Simulation summary

PBE gives ScZrBi in Pmmn a shear modulus of 20 GPa and a Young's modulus of 56 GPa.